monoclinic (P21/c) HfO2 with Al on 3.12% of the cation sites, Y on 3.12% of the cation sites and compensating vacancies on 1.56% of the O sites, stress-free, one quasi-random Hf30AlYO63 cell
functional: r²SCAN
remark: not checked against measurements
total energy relative to the ferroelectric orthorhombic phase (Pca21): -56.5 meV per formula unit

S-vacancy–2H complex near the interface of an amorphous HfO2 overlayer on monolayer WS2, within 1L WS2, 1.5 Å away from interface no. 1
functional: r2SCAN+rVV10
remark: one site in one model; its depth differs with its charge; the same calculation in HSE06 missed its lab check
Et − EV (0/-1, ML WS2): 1.68 eV

Ru (P63/mmc), ordered substitutional alloy with Ni occupying 1/16 of the Ru sites, charge-neutral Ru15Ni cell with P-6m2 symmetry, under [0001] uniaxial tensile stress, remaining stresses zero
functional: r²SCAN
remark: run without spin, though a magnetic state lies lower at the highest stress
true tensile stress σ at ε = 1%: 5.43 GPa
true tensile stress σ at ε = 2.5%: 13.0 GPa
true tensile stress σ at ε = 5%: 24.3 GPa
true tensile stress σ at ε = 7.5%: 33.4 GPa
true tensile stress σ at ε = 8.8%: 36.3 GPa
true tensile stress σ at ε = 10%: 37.3 GPa

the reactant complex of the gas-phase protolysis Si(OCH3)4 + HCOOH → Si(OCH3)3(OCHO) + CH3OH, singlet
functional: ωB97X-D3(BJ)
ΔS(298 K, 1 bar) relative to separated reactants: -146.7 J/(mol K)
total Hirshfeld charge of the reactant 1 fragment: 0.09 e

transition state 2 for oxidative attack of aqueous H2O2 on the Si-Si bond of the Si model cluster SiH(SiH3)2-SiH3, 6 further explicit waters, etchant at 1 mol/L, multistep oxidation; at this point: Si-O forms, Si-Si breaks, O-O breaks and H transfer
functional: ωB97M-V/SMD//B3LYP-D4
Wiberg index of the scissile Si–Si bond to the leaving group: 0.69
IAO partial charge of the central Si: -0.03 e
IAO charge on the leaving Si: 0.67 e
Wiberg bond index of the forming Si–O bond: 0.17

bare Ge(100), with buckled dimers (p(2×2)), Cl atom (bonded to Si; Cl-Si 2.04 Å; one of 4 alike) of intact adsorbed Si2Cl6, coverage 0.78 per nm²
functional: HSE06 ΔSCF on r2SCAN+rVV10 geometries
remark: its lab check passed, but had no case like this; at best metastable, as a reacted form is lower
EB(Cl 2p3/2) (adsorbate-free surface E_vac = 0, calibrated to one experimental line): 204.22 eV

the aqueous oxidation of the Ge-Si bond of Ge(SiH3)(OH)2-SiH3 (a cluster model of SiGe) by HO2⁻, 1 further explicit water, etchant at 1 mol/L, a second alternative to the lowest path found, multistep oxidation
functional: DLPNO-CCSD(T)/CBS//B3LYP-D4 plus ωB97M-V/SMD solvation
remark: this method missed its lab check; rough, as a constrained structure stands in for a saddle; with so few waters the barrier may be far off; ωB97M-V's barriers for Ge and SiGe are far above those from measured etch rates
Δ‡G at 25 °C (greatest increase from the reactants or any preceding local minimum): 32.5 kJ/mol

N_O near the a-HfO2/a-InGa3Zn2O8 interface, a-HfO2 side, 5.5 Å from interface 1, site with 4 Hf nearest neighbors
functional: HSE06
remark: one site in one model; shallow levels aren't counted; includes a wider rearrangement of the stack; a more oxidized form may be more stable
stable charge state at the VBM of amorphous InGa3Zn2O8: 5 e
stable charge state at the CBM of amorphous InGa3Zn2O8: -1 e

SiH3(NMe2) adsorbed on GaAs(100)-(2×2), ending in As dimers with one H each, associative (non-dissociative) adsorption at 0.78 nm⁻²
functional: HSE06-D3//r2SCAN+rVV10
remark: not checked against measurements
energy of adsorption, negative when adsorption is favorable: -0.63 eV

F-43m ZnSe with [As_Se] = 1.4×10²¹ cm⁻³ (6.25% of Se sites), periodically repeated neutral dopants, lattice constants fixed at the undoped r2SCAN values
functional: r²SCAN
remark: not checked against measurements
SOC-induced change in E_VBM − EF (undoped host, rigid-band approximation, same hole concentration): 0.102 eV

reaction 1/14 Mo5Si3(s) + SiH2Cl2(g) → 5/14 MoSi2(s) + 1/2 SiCl4(g) + H2(g)
functional: RPBE//rev-vdW-DF2
remark: not checked against measurements
electronic energy change of the reaction, ΔE: -0.23 eV
reaction free energy at 200 °C with each gas at 1 bar: -0.40 eV
reaction free energy at 300 °C with each gas at 1 bar: -0.43 eV
reaction free energy at 400 °C with each gas at 1 bar: -0.46 eV

Mg substituted at Cu sites of the θ-CuAl2(001)/TiN(001) coincidence interface, Al-terminated on the θ-CuAl2 side, substitutional on Cu (2.2 Å from the interface plane, one solute per 0.72 nm²), 1:4 commensurate cells, misorientation 0°, TiN strains 0.3% and 0.3%
functional: r²SCAN
remark: not checked against measurements; an idealized interface, with no sites tried inside the TiN
ΔE_seg from a substitutional site in bulk CuAl2 (negative = attractive): 0.15 eV

fluorite CaF2, H_i-V_Ca complex, charge -1, C2v symmetry, local vibrational mode: the 2nd highest of 4, an asymmetric F-H-F stretch
functional: r²SCAN
harmonic vibrational frequency: 1263 1/cm
ω_harm (72-site cell, 1 k-point): 1270 1/cm
harmonic frequency with the defect's H replaced by D: 916 1/cm

GaN(10-10), initially unterminated, after 3.0 N/nm² were exchanged for 3 Br each, reaction N(surface) + 3 HBr(g) → 3 Br(surface) + NH3(g), 0.99 nm² slab cell
functional: rev-vdW-DF2//r2SCAN+rVV10
remark: not checked against measurements; a rebuilt layer, which a real surface needn't reach
mean differential reaction energy over the range from zero to this coverage: -3.63 eV
average reaction energy from 2.0 per nm² to this coverage: -2.66 eV

α-As2Te3 (C2/m), interstitial Ni
functional: DD-RSH-CAM
remark: a lower state may be missing; a further charge may be stable; a charge may not be stable; this method missed its lab check
q_max (stable charge states): 2 e

amorphous gallium-zinc oxide (1:1 Ga:Zn), Ga atom (bonded to 4 O; 3.93 Å from the defect) at an O vacancy (charge +2; the missing O was bonded to 2 Ga and 1 Zn; nearest metals Ga at 2.0 Å, Ga at 2.4 Å, Zn at 2.7 Å, Ga at 3.5 Å and Ga at 3.7 Å)
functional: r²SCAN
remark: not checked against measurements; a learned potential made the glass; without the cell's charged background, about 0.2 eV higher per unit of positive charge; with the core hole its sign may differ
initial-state chemical shift of the Ga 1s binding energy from its mean in the defect-free film: 0.42 eV
initial-state ΔBE(Ga 1s) vs. the same atom without the defect: -0.10 eV

amorphous indium-zinc oxide (5:1 In:Zn), O atom (bonded to 3 In and 1 Zn; 3.14 Å from the defect) at interstitial H (charge +1; as a hydroxyl; nearest metals Zn at 2.4 Å, In at 2.6 Å, In at 2.7 Å, In at 2.8 Å and Zn at 2.8 Å)
functional: r²SCAN
remark: such values missed their lab check; a learned potential made the glass
¹⁷O quadrupolar coupling constant C_Q: 2.36 MHz
electric-field-gradient (EFG) asymmetry η: 0.15

P on Si's site with added H near the interface of SiO2 on the polar faces of 4H-SiC, 5.8 Å into the 4H-SiC from interface 1, the Si face, (0001), of 4H-SiC against SiO2
functional: TASK
remark: one site in one model; shallow levels aren't counted; the passivant doesn't stay bonded at the defect
stable charge state at the VBM of 4H-SiC: 2 e
q at EF = E_CBM (4H-SiC): 0.00 e

WO3 with an amorphous structure, reaction W-O + H2 → W-H + H-O of one molecule with one W-O bond, mean of representative bonds, n = 3
functional: rev-vdW-DF2 on r2SCAN+rVV10 geometries
remark: the same calculation in r2SCAN+rVV10 missed its lab check on reaction energies; a learned potential made the glass; its cells are open ones, with large voids; the search is unsure in glasses with a metal; reducing the cations instead may be far more favourable; at some sites the attacked bond doesn't fully break
overall reaction energy from the free gas molecule and guest-free glass to the product (negative if downhill): 0.83 eV

initially bare Si(100), with buckled dimers (p(2×2)), after adsorbing 13.5 I per nm², removal of one surface atom as SiI2(g), 1.18 nm² cell
functional: HSE06//r2SCAN+rVV10
remark: not checked against measurements; a rebuilt layer, which a real surface needn't reach; an upper bound; may include the layer's own relaxation
removal energy at the easiest site found, with any ligands taken from the surface: 0.41 eV

the reaction Al(N(CH3)2)I2* → AlI2* + N(CH3)2* on Al/Cu-terminated η2-CuAl(001) (axes b < c < a)
functional: optB88-vdW//rev-vdW-DF2
remark: the same calculation in rev-vdW-DF2 missed its lab check; the saddle has no imaginary mode on a rigid slab
activation energy from the adsorbed reactant: 0.90 eV
transition-state level on the energy profile, with the gas-phase reactant as zero: -2.01 eV

O-adsorbed Rh(111) (θ = 4.0 O/nm², initially adsorbate-free surface), removal of one surface atom as Rh(g), 0.75 nm² slab cell
functional: RPBE//r2SCAN+rVV10
remark: not checked against measurements; an upper bound; r2SCAN+rVV10's magnetism here may be an artefact
removal energy at the easiest site found, with any ligands taken from the surface: 6.23 eV

wurtzite AlN (P63mc), Y on Al's site next to interstitial N, charge 0, Cs symmetry, local vibrational mode: the only one, mainly a stretch of N-N
functional: r²SCAN
isotopic shift in harmonic frequency on replacing the defect's ¹⁴N with ¹⁵N: -21.6 1/cm
harmonic mode shift Δν on ¹⁵N labelling of one ¹⁴N site 1.35 Å away from the defect N: -22.0 1/cm

trigonal niobium nitride Nb2N (P-31m), vacancy-mediated Ca diffusion, on the Nb sublattice, in a pair with one Nb vacancy
functional: r²SCAN
q_Bader(Ca) at the transition state: 1.19 e
transition-state calcium magnetic moment: 0 μB
V_rel (saddle point): 4.5 Å³
closest Ca-N contact in the saddle-point configuration: 2.27 Å

initially bare Mo(110), then modified (added Cl: 1.2 per nm²), recoil ejection of MoCl from the surface, kick along the outward normal to the group MoCl as a whole with ligands that it shared with its neighbours, which has 10 Mo-Mo and 2 Cl-Mo bonds to the surface and whose Mo lies 1.92 Å below the highest atom, 0.84 nm² cell at 0 K, one trajectory after a recoil of 9.083 eV
functional: r2SCAN molecular dynamics
net rise of the MoCl over the first 15.28 fs: 0.55 Å
net rise of the MoCl over the first 31.53 fs: 1.07 Å
net rise of the MoCl over the first 46.52 fs: 1.51 Å
net rise of the MoCl over the first 66.53 fs: 2.02 Å
net rise of the MoCl over the first 90.99 fs: 2.55 Å
net rise of the MoCl over the first 116.7 fs: 3.01 Å

amorphous indium gallium zinc oxide with an atomic ratio of In:Ga:Zn = 2:1:3, O atom (bonded to 3 In and 1 Zn; 2.79 Å from the defect) at an O vacancy holding one H (charge +1; as H on metal; the missing O was bonded to 2 In and 2 Zn; nearest metals Zn at 2.0 Å, In at 2.3 Å, In at 2.3 Å, Zn at 3.0 Å and Zn at 3.1 Å)
functional: r²SCAN
remark: not checked against measurements; a learned potential made the glass; without the cell's charged background, about 0.2 eV higher per unit of positive charge; with the core hole its sign may differ
initial-state chemical shift of the O 1s binding energy from its mean in the defect-free film: 0.04 eV
initial-state ΔBE(O 1s) vs. the same atom without the defect: 0.20 eV

C(100)-(2×1):H diamond, singly H-terminated dimer atoms, etch step (*C)2(*CH)CH + H(g) → (*C)2CH2 + *CH• (H• breaking the C-C dimer bond), 1.01 nm² slab cell
functional: ωB97M-V//r2SCAN+rVV10 with a CCSD(T) cluster correction
remark: this method missed its lab check on barriers; semilocal DFT tends to lower or remove radicals' barriers
saddle-point energy relative to the separated reactants: 1.70 eV
reverse activation barrier, Ea,rev: 2.29 eV

Nb_3 on bare CoSi2(111) terminated by a Si-Co-Si trilayer, most stable horizontal arrangement
functional: r2SCAN+rVV10
minimum Nb–Nb distance within the cluster: 3.00 Å
nearest-neighbour distance to surface Si: 2.48 Å
net atomic charge summed over the cluster, Bader method: 2.38 e
Hirshfeld net spin population N↑ − N↓ of the cluster: 0.0 μB
cluster adhesion energy referenced to the unrelaxed gas-phase cluster in its supported shape (positive means bound): 15.84 eV

zinc-blende ZnS (F-43m), Cr on Zn's site, net spin 4 μB at charge 0 and 5 μB at charge -1
functional: r²SCAN
remark: such values missed their lab check
FWHM at 0 K of the luminescence from electron capture by a centre of charge 0: 0.19 eV

gaseous Nb(O)H(OiPr)2, name: hydridodiisopropoxooxoniobium
functional: B2GP-PLYP-D3(BJ)//ωB97X-D3(BJ)
remark: not checked against measurements
vertical ionization potential: 10.32 eV
adiabatic ionization potential with rearrangement of the cation: 7.18 eV
adiabatic electron affinity (AEA): 0.33 eV
anion vertical electron detachment energy (VEDE): 1.10 eV

cubic magnesium oxide MgO (Fm-3m), V_O-N_O complex, charge 0, spin 1/2, about C2v symmetry, nucleus: Mg with 5 O at 2.02 to 2.09 Å, with the most spin, mean of 2 alike
functional: HSE06
²⁵Mg quadrupolar coupling constant CQ: 5.67 MHz
EFG asymmetry (Vxx − Vyy)/Vzz: 0.06
Voronoi spin population of the atom: 0.140 electrons
PAW-sphere s spin population of the atom: 0.006 electrons
integrated p spin density inside the atomic PAW sphere: 0.008 electrons
integrated d spin density inside the atomic PAW sphere: 0.003 electrons

CH2C(ads) → CHC(ads) + H(ads) on Al/Cu-terminated θ-CuAl2(101)
functional: harmonic transition-state theory on rev-vdW-DF2
remark: this method missed its lab check on barriers
log10(k_rev/s⁻¹) at 300 °C, per site at unit coverages: 6.6